Computed values

TiSnS4 (C2/m); LDA (remark: doubtful: it includes the strain energy of another functional's geometry); formation energy: -1.0 eV/atom
Na2Sr2ZnHgBi2 (P-4m2), 2 + 2 superlattice; PBEsol (remark: doubtful: the gap is so narrow that the bands may be inverted); hole mass (harmonic mean over directions): 0.240 m_e